Calculated properties

Ba₃PbO (barium lead oxide) in No. 194, temperature: 300, bands: hse06
functional: derived from Boltzmann transport at a constant relaxation time (r2SCAN's bands fitted to HSE06's, with spin-orbit coupling), and from Boltzmann transport with scattering in proportion to the density of states (r2SCAN's bands fitted to HSE06's, with spin-orbit coupling)
intrinsic (undoped) Seebeck coefficient S at 300 K (consensus of both models): 0.0 μV K⁻¹

ordered ScTe₀.₅S₀.₅ in No. 160
functional: derived from Boltzmann transport at a constant relaxation time (r2SCAN's bands fitted to HSE06's, with spin-orbit coupling), and from Boltzmann transport with scattering in proportion to the density of states (r2SCAN's bands fitted to HSE06's, with spin-orbit coupling)
intrinsic (undoped) Seebeck coefficient S at 300 K (consensus of both models): 0.0 μV K⁻¹

La-Sc-Ni-Bi compound LaScNi₂Bi₂ in No. 115, temperature: 300, bands: hse06
functional: derived from Boltzmann transport at a constant relaxation time (r2SCAN's bands fitted to HSE06's, with spin-orbit coupling), and from Boltzmann transport with scattering in proportion to the density of states (r2SCAN's bands fitted to HSE06's, with spin-orbit coupling)
intrinsic (undoped) Seebeck coefficient S at 300 K (consensus of both models): 32 μV K⁻¹

ordered Sn₀.₇₅Ge₀.₂₅ in No. 31, temperature: 300, bands: hse06
functional: derived from Boltzmann transport at a constant relaxation time (r2SCAN's bands fitted to HSE06's, with spin-orbit coupling), and from Boltzmann transport with scattering in proportion to the density of states (r2SCAN's bands fitted to HSE06's, with spin-orbit coupling)
intrinsic (undoped) Seebeck coefficient S at 300 K (consensus of both models): -29 μV K⁻¹

La2Sc2O5 in Imma
functional: derived from Boltzmann transport at a constant relaxation time (r2SCAN's bands fitted to HSE06's, with spin-orbit coupling), and from Boltzmann transport with scattering in proportion to the density of states (r2SCAN's bands fitted to HSE06's, with spin-orbit coupling)
intrinsic (undoped) Seebeck coefficient S at 300 K (consensus of both models): 36 μV K⁻¹